Calculated properties

* Ta impurity in a Σ3 [1-10](112) symmetric tilt boundary of FCC Cu, solute in place of Cu, solute density per area 6.39 nm⁻²: PBEsol + Landauer transport (remark: the same calculation in r2SCAN missed its lab check on pure metals' clean boundaries; the solute changed the boundary's structure; may not be converged) increase in resistance-area product over the clean boundary 0.471 fΩ m², ASR (area-specific resistance) 0.575 fΩ m², electron reflection coefficient R (mean) 39.4 %, Landauer–Büttiker conductance per unit area 0.6841 ×10¹⁵ S/m²
* interstitial H at the Σ5(310)[001] STGB in CsCl-type NiAl, with 1.29 solute atoms per square nanometre: LAK + Landauer transport (remark: the same calculation in r2SCAN missed its lab check on pure metals' clean boundaries) increase in resistance-area product over the clean boundary 0.025 fΩ m², ASR (area-specific resistance) 0.619 fΩ m², electron reflection coefficient R (mean) 38.2 %, Landauer–Büttiker conductance per unit area 0.6167 ×10¹⁵ S/m²
* Ni substituting for Ru at the Σ3 (112)[1-10] symmetric tilt grain boundary in CsCl-type RuAl, with 1.15 solute atoms per square nanometre: r2SCAN + Landauer transport (remark: this method missed its lab check on pure metals' clean boundaries; the solute hardly binds there; the solute's site lies off the boundary plane; may not be converged) increase in resistance-area product over the clean boundary 0.071 fΩ m², ASR (area-specific resistance) 0.726 fΩ m², electron reflection coefficient R (mean) 49.7 %, Landauer–Büttiker conductance per unit area 0.6846 ×10¹⁵ S/m²
* Si-doped Σ5 (310)[001] symmetric tilt grain boundary in bcc Mo, solute in place of Mo, solute density per area 1.27 nm⁻²: LAK + Landauer transport (remark: the same calculation in r2SCAN missed its lab check on pure metals' clean boundaries) increase in resistance-area product over the clean boundary 0.11 fΩ m², ASR (area-specific resistance) 0.813 fΩ m², electron reflection coefficient R (mean) 49.0 %, Landauer–Büttiker conductance per unit area 0.6029 ×10¹⁵ S/m²
* Cl at the symmetric tilt GB in hcp Ru with boundary plane (10-11) and tilt axis [1-210], solute in place of Ru, solute density per area 7.6 nm⁻²: r2SCAN + Landauer transport (remark: this method missed its lab check on pure metals' clean boundaries; the solute changed the boundary's structure; may not be converged) increase in resistance-area product over the clean boundary 0.45 fΩ m², ASR (area-specific resistance) 0.734 fΩ m², electron reflection coefficient R (mean) 54.4 %, Landauer–Büttiker conductance per unit area 0.7406 ×10¹⁵ S/m²
* phosphorus at the Σ5 [001](210) symmetrical tilt grain boundary in fcc rhodium, interstitially segregated, 3.1 solute atoms per square nanometre: r2SCAN + Landauer transport (remark: this method missed its lab check on pure metals' clean boundaries; may not be converged) increase in resistance-area product over the clean boundary 0.080 fΩ m², ASR (area-specific resistance) 0.389 fΩ m², electron reflection coefficient R (mean) 47.8 %, Landauer–Büttiker conductance per unit area 1.229 ×10¹⁵ S/m²
* C-decorated asymmetric Σ75 (3 -4 0)/(2 -11 10) GB (52.2°) in fcc Ir, putative ground state, 3.61 solutes/nm²: PBEsol + Landauer transport (remark: the same calculation in r2SCAN missed its lab check on pure metals' clean boundaries) increase in resistance-area product over the clean boundary 0.080 fΩ m², ASR (area-specific resistance) 0.652 fΩ m², average electron reflection coefficient, incident from the (3 -4 0) grain 57.5 %, average electron reflection coefficient, incident from the (2 -11 10) grain 56.8 %, Landauer–Büttiker conductance per unit area 0.8761 ×10¹⁵ S/m²